DFT results

We ran r2SCAN+rVV10 on the reaction InCH3(g) + H* → InH(CH3)* (insertion in a surface bond) at a surface N atom on H-covered InN(000-1) (H on three top atoms in four, 1.30 nm² cell) (remark: not checked against measurements) and found that its activation barrier (from the adsorbed state) is 1.63 eV, its transition-state energy (relative to the separated reactants) is 0.15 eV and its reverse barrier is 1.06 eV. When the ligand transfer F* + B(CH3)3 → CH3* + BF(CH3)2, which hands CH3 to a top Ga atom (originally bonded to 5 F) on 5-coordinated surface site of GaF3 (01-12) (in-plane supercell area: 2.01 nm2) is calculated with rev-vdW-DF2//r2SCAN+rVV10 (remark: r2SCAN+rVV10 missed its lab check on barriers; a lower path may exist), the activation barrier (from the adsorbed state) is 0.22 eV, the transition-state energy (relative to the separated reactants) is -0.37 eV and the reverse barrier (from the adsorbed products) is 0.70 eV. We ran r2SCAN+rVV10 on the etch step *InF3 + *O + HF(g) + HF(g) → *InF3-F + *O-H + HF(g) (HF splitting its H-F bond over InF3 and O, with a second HF as the proton's relay) on fluorinated Ia-3 In2O3(111) carrying 10.1 F per square nanometre (at a site with one In that starts bonded to O at 2.09, O at 2.17, O at 2.29, F at 2.11, F at 2.16 and F at 2.24 Å, 1.78 nm² cell) (remark: not checked against measurements; a higher saddle may lie on the way; a lower path may exist; a surface atom is also pulled from its site; the saddle covers only a later part of the step; the surface has many forms, and lower ones may exist) and found that its activation barrier (from the adsorbed state) is 1.22 eV, its transition-state energy (relative to the separated reactants) is -0.39 eV and its overall barrier (largest rise from any state to a later one, desorption included) is 1.29 eV. When the reaction GeCl2(g) + H* → GeHCl2* (insertion in a surface bond) at a surface Ge atom on H-covered Ge(111) (1.25 nm² cell) is calculated with rev-vdW-DF2//r2SCAN+rVV10 (remark: not checked against measurements), the activation barrier (from the adsorbed state) is 1.06 eV, the transition-state energy (relative to the separated reactants) is 0.59 eV, the reverse barrier is 1.42 eV and the overall barrier (largest rise from any state to a later one) is 1.06 eV. When the reaction S-H* + TiCl4 → S-TiCl3* + HCl (first ligand exchange) on zinc-blende ZnS(110) with 1 ML of H2S (one per surface Zn), one third dissociated to SH + H (1.22 nm² simulation cell) is calculated with HSE06-D3(BJ)//r2SCAN+rVV10 (remark: r2SCAN+rVV10 missed its lab check on barriers; the reference surface relaxed to a lower form), the activation barrier (from the adsorbed state) is 0.78 eV, the transition-state energy (relative to the separated reactants) is -0.03 eV, the reverse barrier (from the adsorbed products) is 0.45 eV and the overall barrier (largest rise from any state to a later one, desorption included) is 0.78 eV. We ran r2SCAN+rVV10 on the etch step (*C)3Si• + CH2F2(g) → (*C)3SiF + CH2F(g) (the dangling bond taking F from CH2F2) on 4H-SiC(0001) with a single hydrogen atom chemisorbed on each first-layer Si atom (lateral cell size: 0.98 nm²) (remark: this method missed its lab check on barriers; on the hexagonally stacked one of this polytype's two terraces; semilocal DFT tends to lower or remove radicals' barriers) and found that its activation barrier (from the adsorbed state) is 0.79 eV, its transition-state energy (relative to the separated reactants) is 0.64 eV, its reverse barrier (from the adsorbed products) is 2.28 eV and its overall barrier (largest rise from any state to a later one, desorption included) is 0.79 eV. We ran HSE06-D3(BJ)//r2SCAN+rVV10 on the ligand transfer F* + TiCl4 → Cl* + TiFCl3, which hands Cl to a top Zr atom (originally bonded to 6 F) on ZrF4 in the amorphous phase (in-plane supercell area: 1.39 nm2) (remark: r2SCAN+rVV10 missed its lab check on barriers; a higher saddle may lie on the way; one site of one small amorphous model) and found that its activation barrier (from the adsorbed state) is 0.03 eV, its transition-state energy (relative to the separated reactants) is -0.54 eV, its reverse barrier (from the adsorbed products) is 0.03 eV and its overall barrier (largest rise from any state to a later one, desorption included) is 0.62 eV. We ran rev-vdW-DF2//r2SCAN+rVV10 on the reaction O-H* + O-NbCl4* → (O)2NbCl3* + HCl (later ligand exchange; following O-H* + NbCl5 → O-NbCl4* + HCl; the grafted Nb is bonded to one O and one OH of the surface) on amorphous SiO2 with 4.1 OH per nm² (1.45 nm² cell) (remark: r2SCAN+rVV10 missed its lab check on barriers; a higher saddle may lie on the way; one patch of a glass that a learned potential made) and found that its activation barrier is 0.55 eV, its reverse barrier (from the adsorbed products) is 0.15 eV and its overall barrier (largest rise from any state to a later one, desorption included) is 0.74 eV.